DFT results

| crystal | space group | system | functional | remark | result |
|---|---|---|---|---|---|
| Al2O3 on GaN(0001) | - | Ga atom (bonded to 3 N at 1.99 to 2.03 Å and 1 Al at 2.69 Å; 1.6 Å from the defect's centre; 0.7 Å into the GaN from the interface at the Ga face (0001) of GaN) at an O vacancy (charge 0; 0.8 Å into the amorphous Al2O3 from the interface at the Ga face (0001) of GaN) in a stack | HSE06 ΔSCF | atoms' shifts narrowly missed their lab check; one small model of the interface; the glass has partly ordered | Ga 2p CLS vs. the same atom with the defect absent -0.49 eV |
| amorphous Ga-Zn oxide (Ga:Zn = 2:1) | - | Ga atom (with a share of the trapped electrons; neighbours O at 1.86, 1.86 and 2.10 Å; nearest metal Ga at 2.38 Å; 2.36 Å from the defect) at interstitial H (charge -1; as a hydroxyl; nearest metals Ga at 2.4 Å, Ga at 2.4 Å, Ga at 2.5 Å, Ga at 2.5 Å and Ga at 2.6 Å) | r2SCAN ΔSCF | not checked against measurements; a learned potential made the glass; metals trap two of the electrons, and in HSE06 such forms are almost never as stable as charge +1; without the cell's charged background, about 0.2 eV higher per unit of positive charge | Ga 2p XPS binding energy shift vs. the mean over Ga atoms in the defect-free film -0.19 eV |
| bilayer of a-Al₂O₃ on top of a-InGaZnO₄ | - | Ga atom (bonded to 4 O at 1.76 to 1.92 Å; 5.9 Å from the defect's centre; 2.2 Å into the amorphous InGaZnO4 from the interface) at C on O's site with added H (charge +4; spin moment 1 μB; 0.4 Å into the amorphous InGaZnO4 from the interface) in a stack | r2SCAN ΔSCF on HSE06 geometries | atoms' shifts narrowly missed their lab check; one small model of the interface; the mean of any spin-split line; includes a wider rearrangement of the stack; atoms move off their sites; a lower structure may be missing | Ga 2p CLS vs. the same atom with the defect absent 0.52 eV |
| a-InGaZnO₄ model prepared by cooling at 3 K/ps | - | Ga atom (with a share of the trapped electrons; neighbours O at 1.88 and 1.88 Å; nearest metal Zn at 2.49 Å; 1.68 Å from the defect) at an O vacancy (charge 0; the missing O was bonded to 1 In, 1 Ga and 2 Zn; nearest metals Ga at 1.7 Å, Zn at 1.7 Å, In at 2.6 Å, Zn at 2.8 Å and Ga at 3.7 Å) | HSE06 ΔSCF on r2SCAN geometries | not checked against measurements; a learned potential made the glass | Ga 2p XPS binding energy shift vs. the mean over Ga atoms in the defect-free film 0.02 eV |
| amorphous In-Ga-O with In:Ga = 1:5 | - | Ga atom (neighbours O at 1.82, 1.90, 1.97 and 1.98 Å; H at 1.74 Å; nearest metal Ga at 2.79 Å; 1.74 Å from the defect) at interstitial H (charge -1; as H on metal; nearest metals Ga at 1.7 Å, In at 2.0 Å, Ga at 3.1 Å, Ga at 3.2 Å and Ga at 3.2 Å) | HSE06 ΔSCF on r2SCAN geometries | not checked against measurements; a learned potential made the glass; usually not the lowest form at this charge; includes a lasting rearrangement of the glass; without the cell's charged background, about 0.2 eV higher per unit of positive charge | Ga 2p XPS binding energy shift vs. the mean over Ga atoms in the defect-free film -0.55 eV |
| beta-gallium(III) oxide | C2/m | nitrogen–carbon complex (N_{O}–C_{O}), charge +1, on the O site with 3 Ga at 1.84 to 1.94 Å, atom: Ga with 3 O at 1.82 to 1.88 Å and 1 C at 1.96 Å, 2.0 Å from the defect | HSE06 ΔSCF on r2SCAN geometries | such values missed their lab check, which had only other elements | Ga 2p BE shift referenced to the same crystallographic site in the pristine host -0.14 eV; Ga 2p core-level binding energy shift relative to the average over Ga sites in the perfect crystal -0.09 eV |
| β-phase Ga₂O₃(010) with an amorphous SiO₂ overlayer | - | Ga atom (bonded to 4 O at 1.76 to 1.94 Å; at the interface) in a stack | r2SCAN ΔSCF on HSE06 geometries | atoms' shifts narrowly missed their lab check; one small model of the interface | shift in the gallium 2p binding energy from its average in the interior of the beta-Ga₂O₃ 0.69 eV |
| zinc-blende gallium arsenide | F4̄3m | fluorine dopant on an arsenic site (F_{As}), charge 0, atom: Ga with 1 F at 2.02 Å and 3 As at 2.41 to 2.49 Å, 2.0 Å from the defect | r2SCAN ΔSCF | such values missed their lab check, which had only other elements; one k-point can split like atoms by about 0.3 eV | Ga 2p binding energy shift with respect to the pristine bulk 0.54 eV; initial-state contribution to the Ga 2p core-level shift relative to the perfect crystal 0.33 eV; screening contribution to the Ga 2p binding-energy shift with respect to the pristine crystal 0.21 eV |
| amorphous indium gallium zinc oxide with an atomic ratio of In:Ga:Zn = 2:2:1 | - | Ga atom (neighbours O at 1.82, 1.82, 1.85 and 1.96 Å; nearest metal Ga at 3.17 Å), defect-free, quenched sample 5 | LAK ΔSCF on r2SCAN geometries | not checked against measurements; a learned potential made the glass | Ga 2p XPS binding energy shift vs. the mean over Ga atoms in the defect-free film -0.16 eV |
| amorphous indium gallium zinc oxide with an atomic ratio of In:Ga:Zn = 1:3:2 | - | Ga atom (neighbours O at 1.83, 1.89 and 1.92 Å; H at 1.60 Å; nearest metal Zn at 2.81 Å; 1.6 Å from the defect) at an O vacancy holding two H (charge 0; as two H on metals; the missing O was bonded to 1 Ga and 3 Zn; nearest metals Ga at 1.8 Å, Zn at 2.0 Å, Zn at 2.2 Å, Zn at 2.2 Å and Ga at 3.0 Å) | HSE06 ΔSCF on r2SCAN geometries | not checked against measurements; a learned potential made the glass | Ga 2p XPS binding energy shift vs. the mean over Ga atoms in the defect-free film 0.27 eV |
| amorphous indium gallium zinc oxide with an atomic ratio of In:Ga:Zn = 3:1:1 | - | Ga atom (with a share of the trapped electrons; neighbours O at 1.86, 1.89 and 1.94 Å; nearest metal In at 2.71 Å; 1.7 Å from the defect) at an O vacancy (charge 0; the missing O was bonded to 3 In and 1 Ga; nearest metals In at 1.7 Å, Ga at 1.7 Å, In at 2.6 Å, In at 2.8 Å and In at 3.5 Å) | LAK ΔSCF on r2SCAN geometries | not checked against measurements; a learned potential made the glass | Ga 2p XPS binding energy shift vs. the mean over Ga atoms in the defect-free film -0.52 eV |
| B4 zinc oxide | - | nitrogen–gallium complex (N_{O}–Ga_{Zn}), charge 0, atom: Ga with 1 N at 1.84 Å and 3 O at 1.90 to 1.91 Å, part of the defect | PBEsol ΔSCF on r2SCAN geometries | such values missed their lab check, which had only other elements | ΔE_B(Ga 2p) relative to Ga_Zn (q = +1) -0.99 eV |
| SiO₂ on polar GaN surfaces | - | Ga atom (bonded to 3 N at 1.87 to 1.88 Å; 2.4 Å from the defect's centre; 5.7 Å into the GaN from the interface at the Ga face (0001) of GaN) (the lower in binding energy of 2 such) at an N vacancy (charge +3; 5.9 Å into the GaN from the interface at the N face (000-1) of GaN) in a stack | HSE06 ΔSCF | atoms' shifts narrowly missed their lab check; one small model of the interface; not converged with the cell's size | Ga 2p CLS vs. the same atom with the defect absent 1.84 eV |
| amorphous indium gallium zinc oxide with an atomic ratio of In:Ga:Zn = 2:1:1 | - | Ga atom (neighbours O at 1.91, 1.95, 1.98 and 2.02 Å; H at 1.67 Å; nearest metal Ga at 2.89 Å; 1.67 Å from the defect) at an O vacancy holding one H (charge +1; as H on metal; the missing O was bonded to 2 Ga and 1 Zn; nearest metals Ga at 1.9 Å, Zn at 1.9 Å, Ga at 2.4 Å, Ga at 2.4 Å and Ga at 3.4 Å) | LAK ΔSCF on r2SCAN geometries | not checked against measurements; a learned potential made the glass; without the cell's charged background, about 0.2 eV higher per unit of positive charge | Ga 2p XPS binding energy shift vs. the mean over Ga atoms in the defect-free film 0.50 eV |
| amorphous Ga-Zn-O with Ga:Zn = 1:2 | - | Ga atom (with a share of the trapped electrons; neighbours O at 1.90, 1.92 and 1.94 Å; nearest metal Ga at 2.55 Å; 2.93 Å from the defect) at interstitial H (charge -1; as a hydroxyl; nearest metals Zn at 2.5 Å, Zn at 2.7 Å, Zn at 2.8 Å, Ga at 2.9 Å and Ga at 3.0 Å) | HSE06 ΔSCF on r2SCAN geometries | not checked against measurements; a learned potential made the glass; it may ionize in a larger cell; metals trap two of the electrons, and in HSE06 such forms are almost never as stable as charge +1; without the cell's charged background, about 0.2 eV higher per unit of positive charge | Ga 2p XPS binding energy shift vs. the mean over Ga atoms in the defect-free film -1.41 eV |
| amorphous Ga-Zn-O with Ga:Zn = 5:1 | - | metal with a share of the trapped electrons at an O vacancy (charge 0) | LAK ΔSCF on r2SCAN geometries | not checked against measurements; a learned potential made the glass | average Ga 2p chemical shift at 14 gallium sites from the mean gallium binding energy in the defect-free film -0.28 eV; ΔE_B(Ga 2p) relative to the Ga average in the defect-free film (minimum of 14 Ga sites) -0.69 eV; Ga 2p chemical shift with respect to the average Ga 2p binding energy in the defect-free film, highest of 14 sites where that atom is gallium 0.30 eV; site-to-site variation (1σ) in the Ga 2p core-level shift across the 14 sites where the atom in question is Ga 0.29 eV; Ga 2p core-level shift (CLS) averaged over the 11 sites with 3 O as bonded neighbours and referenced to the mean Ga binding energy in the defect-free film -0.35 eV; Ga 2p core-level shift (CLS) averaged over the 3 sites with 4 O as bonded neighbours and referenced to the mean Ga binding energy in the defect-free film -0.02 eV |
| amorphous indium gallium zinc oxide with an atomic ratio of In:Ga:Zn = 1:3:6 | - | Ga atom (neighbours O at 1.83, 1.91, 1.93, 1.99 and 2.08 Å; nearest metal Zn at 2.74 Å), defect-free, quenched sample 4 | r2SCAN ΔSCF | not checked against measurements; a learned potential made the glass | Ga 2p XPS binding energy shift vs. the mean over Ga atoms in the defect-free film 0.00 eV |
| amorphous In-Ga-Zn oxide (In:Ga:Zn = 1:4:1) | - | Ga atom (neighbours O at 1.84, 1.85, 1.98 and 2.28 Å; H at 1.60 Å; nearest metal Ga at 3.03 Å; 1.6 Å from the defect) at an O vacancy holding one H (charge +1; as H on metal; the missing O was bonded to 3 Ga; nearest metals Ga at 1.8 Å, Ga at 2.0 Å, Ga at 2.2 Å, Ga at 3.1 Å and Zn at 3.1 Å) | LAK ΔSCF on r2SCAN geometries | not checked against measurements; a learned potential made the glass; without the cell's charged background, about 0.2 eV higher per unit of positive charge | Ga 2p XPS binding energy shift vs. the mean over Ga atoms in the defect-free film 0.21 eV |
| Al₀.₂₅Ga₀.₇₅N/GaN(0001) with the Al₀.₂₅Ga₀.₇₅N coherently strained to the substrate | - | Ga atom (bonded to 1 H at 1.83 Å and 4 N at 1.97 to 2.03 Å; bonded to the added H; 6.1 Å into the GaN from the interface at the Ga face (0001) of GaN) at interstitial H (charge -1; 5.5 Å into the GaN from the interface at the Ga face (0001) of GaN) in a stack | PBEsol ΔSCF on HSE06 geometries | atoms' shifts narrowly missed their lab check; one small model of the interface; the alloy is an ordered stand-in | shift in the gallium 2p core-electron binding energy from its mean inside the pristine GaN -0.66 eV; initial-state term of the Ga 2p XPS chemical shift, measured from the mean peak position within the GaN layer of the defect-free model -0.64 eV; screening contribution to the Ga 2p core-level shift, referenced to the average inside the GaN without the defect -0.02 eV |
| amorphous In-Ga-O with In:Ga = 1:2 | - | Ga atom (neighbours O at 1.84, 1.85, 1.86 and 1.88 Å; nearest metal Ga at 2.87 Å; 2.15 Å from the defect) at an O vacancy (charge +2; the missing O was bonded to 4 Ga; nearest metals Ga at 2.1 Å, Ga at 2.1 Å, Ga at 2.1 Å, Ga at 2.2 Å and Ga at 3.3 Å) | HSE06 ΔSCF on r2SCAN geometries | not checked against measurements; a learned potential made the glass; without the cell's charged background, about 0.2 eV higher per unit of positive charge | Ga 2p XPS binding energy shift vs. the mean over Ga atoms in the defect-free film 0.70 eV |
| wurtzite gallium nitride | - | fluorine–phosphorus complex (Fᵢ–P_{N}), charge -1, atom: Ga with 3 N at 1.94 Å and 1 P at 2.15 Å, 2.2 Å from the defect | r2SCAN ΔSCF | such values missed their lab check, which had only other elements | Ga 2p binding energy shift with respect to the pristine bulk -0.57 eV; initial-state contribution to the Ga 2p core-level shift relative to the perfect crystal -0.30 eV; screening contribution to the Ga 2p binding-energy shift with respect to the pristine crystal -0.27 eV |
| amorphous In-Ga-O with In:Ga = 2:1 | - | Ga atom (neighbours O at 1.83, 1.93, 2.03 and 2.11 Å; H at 1.62 Å; nearest metal In at 3.10 Å; 1.62 Å from the defect) at an O vacancy holding two H (charge 0; as two H on metals; the missing O was bonded to 3 In and 1 Ga; nearest metals Ga at 1.9 Å, In at 2.2 Å, In at 2.3 Å, In at 2.5 Å and In at 3.4 Å) | HSE06 ΔSCF on r2SCAN geometries | not checked against measurements; a learned potential made the glass | Ga 2p XPS binding energy shift vs. the mean over Ga atoms in the defect-free film -0.22 eV |
| amorphous In-Ga-Zn oxide (In:Ga:Zn = 4:2:3) | - | Ga atom (with a share of the trapped electrons; neighbours O at 1.86, 1.90 and 1.94 Å; nearest metal In at 2.76 Å; 3.07 Å from the defect) at interstitial H (charge -1; as a hydroxyl; nearest metals Zn at 2.7 Å, Ga at 2.7 Å, Zn at 2.7 Å, In at 2.8 Å and In at 3.0 Å) | HSE06 ΔSCF on r2SCAN geometries | not checked against measurements; a learned potential made the glass; metals trap two of the electrons, and in HSE06 such forms are almost never as stable as charge +1; includes a lasting rearrangement of the glass; without the cell's charged background, about 0.2 eV higher per unit of positive charge | Ga 2p XPS binding energy shift vs. the mean over Ga atoms in the defect-free film -0.28 eV |
| monoclinic HfZrO₄ (HZO) | Pc | vacancy–gallium complex (V_{O}–Ga_{Hf}), polar orthorhombic phase, Hf and Zr in alternate (001) planes, charge -1, on the O site with 2 Hf at 2.04 to 2.14 Å and 1 Zr at 2.17 Å, atom: Ga with 3 O at 2.00 to 2.28 Å, part of the defect | HSE06 ΔSCF on r2SCAN geometries | such values missed their lab check, which had only other elements | ΔE_B(Ga 2p) relative to Ga_Hf (q = -1) -0.56 eV |
| amorphous In-Ga-O with In:Ga = 1:1 | - | Ga atom (with a share of the trapped electrons; neighbours O at 1.88, 1.88 and 1.94 Å; nearest metal Ga at 2.58 Å; 1.59 Å from the defect) at an O vacancy (charge 0; the missing O was bonded to 1 In and 2 Ga; nearest metals Ga at 1.5 Å, Ga at 1.6 Å, In at 2.3 Å, In at 3.5 Å and Ga at 3.6 Å) | r2SCAN ΔSCF | not checked against measurements; a learned potential made the glass; includes a lasting rearrangement of the glass | Ga 2p XPS binding energy shift vs. the mean over Ga atoms in the defect-free film -0.22 eV |
| amorphous In-Ga-O with In:Ga = 3:1 | - | Ga atom (with a share of the trapped electrons; neighbours O at 1.85, 1.89 and 1.90 Å; nearest metal In at 2.50 Å; 2.46 Å from the defect) at interstitial H (charge -1; as a hydroxyl; nearest metals Ga at 2.5 Å, Ga at 2.5 Å, In at 2.5 Å, In at 2.6 Å and In at 2.7 Å) | HSE06 ΔSCF on r2SCAN geometries | not checked against measurements; a learned potential made the glass; metals trap two of the electrons, and in HSE06 such forms are almost never as stable as charge +1; without the cell's charged background, about 0.2 eV higher per unit of positive charge | Ga 2p XPS binding energy shift vs. the mean over Ga atoms in the defect-free film -0.16 eV |
| SiO₂ on polar Al₀.₂₅Ga₀.₇₅N surfaces | - | Ga atom (bonded to 4 N at 1.95 to 1.96 Å; 5.8 Å into the Al0.25Ga0.75N from the interface at the metal face (0001) of Al0.25Ga0.75N) in a stack | r2SCAN ΔSCF on HSE06 geometries | atoms' shifts narrowly missed their lab check; one small model of the interface | gallium 2p binding energy minus its average over the interior of the Al₀.₂₅Ga₀.₇₅N -0.01 eV |
| amorphous indium gallium zinc oxide with an atomic ratio of In:Ga:Zn = 1:2:1 | - | Ga atom (neighbours O at 1.79, 1.87, 1.89 and 2.01 Å; nearest metal Zn at 2.77 Å; 2.5 Å from the defect) at an O vacancy (charge +2; the missing O was bonded to 3 Ga; nearest metals Ga at 2.5 Å, Ga at 2.7 Å, Ga at 3.3 Å, Zn at 3.3 Å and Zn at 3.4 Å) | LAK ΔSCF on r2SCAN geometries | not checked against measurements; a learned potential made the glass; includes a lasting rearrangement of the glass; without the cell's charged background, about 0.2 eV higher per unit of positive charge | Ga 2p XPS binding energy shift vs. the mean over Ga atoms in the defect-free film 0.97 eV |
| amorphous indium gallium zinc oxide with an atomic ratio of In:Ga:Zn = 4:1:1 | - | Ga atom (neighbours O at 1.87, 1.92, 1.93, 1.93 and 2.00 Å; nearest metal In at 2.96 Å), defect-free, quenched sample 3 | LAK ΔSCF on r2SCAN geometries | not checked against measurements; a learned potential made the glass | Ga 2p XPS binding energy shift vs. the mean over Ga atoms in the defect-free film -0.09 eV |
| amorphous indium gallium zinc oxide with an atomic ratio of In:Ga:Zn = 3:1:2 | - | Ga atom (with a share of the trapped electrons; neighbours O at 1.86, 1.87 and 1.90 Å; nearest metal In at 2.57 Å; 1.85 Å from the defect) at an O vacancy holding one H (charge -1; as H on metal; the missing O was bonded to 2 In, 1 Ga and 1 Zn; nearest metals Ga at 1.9 Å, Zn at 1.9 Å, In at 2.1 Å, In at 2.3 Å and In at 3.7 Å) | r2SCAN ΔSCF | not checked against measurements; a learned potential made the glass; metals trap two of the electrons, and in HSE06 such forms are almost never as stable as charge +1; without the cell's charged background, about 0.2 eV higher per unit of positive charge | Ga 2p XPS binding energy shift vs. the mean over Ga atoms in the defect-free film -0.42 eV |
| amorphous In-Ga-Zn oxide (In:Ga:Zn = 5:1:3) | - | Ga atom (neighbours O at 1.89, 1.89, 1.99 and 2.02 Å; H at 1.71 Å; nearest metal In at 3.01 Å; 1.71 Å from the defect) at an O vacancy holding one H (charge +1; as H on metal; the missing O was bonded to 1 Ga and 2 Zn; nearest metals Ga at 1.8 Å, Zn at 2.0 Å, Zn at 2.3 Å, Zn at 2.9 Å and Zn at 3.2 Å) | r2SCAN ΔSCF | not checked against measurements; a learned potential made the glass; without the cell's charged background, about 0.2 eV higher per unit of positive charge | Ga 2p XPS binding energy shift vs. the mean over Ga atoms in the defect-free film 0.60 eV |
| amorphous indium gallium zinc oxide with an atomic ratio of In:Ga:Zn = 2:1:2 | - | Ga atom (with a share of the trapped electrons; neighbours O at 1.86, 1.89 and 1.94 Å; nearest metal In at 2.69 Å; 1.48 Å from the defect) at an O vacancy holding one H (charge -1; as H on metal; the missing O was bonded to 1 In, 1 Ga and 2 Zn; nearest metals Ga at 1.5 Å, In at 1.9 Å, Zn at 2.2 Å, In at 3.0 Å and In at 3.6 Å) | LAK ΔSCF on r2SCAN geometries | not checked against measurements; a learned potential made the glass; metals trap two of the electrons, and in HSE06 such forms are almost never as stable as charge +1; without the cell's charged background, about 0.2 eV higher per unit of positive charge | Ga 2p XPS binding energy shift vs. the mean over Ga atoms in the defect-free film -0.49 eV |